Calculated properties

When the reaction Rh(CH2CHCH2)(CO)2* + H* → Rh(CO)2* + CH3CHCH2* on Rh(211) precovered with 11.2 H per nm² (1.07 nm² cell) is calculated with rev-vdW-DF2 (remark: the layer rearranges into a higher form than its reference, and a lower one may exist; the barrier may be too low, as DFT didn't follow the whole path; DFT didn't follow the whole path), the rhodium-carbon distance in the activated complex (bond being broken) is 2.14 angstrom, the carbon-hydrogen distance in the activated complex (bond being formed) is 1.50 angstrom, the ν_imag of the transition state (magnitude, slab frozen) is 842 1/cm, the net Bader charge of the adsorbate at the transition state is -0.12 e and the zero-point energy correction to the forward activation energy is -0.02 eV.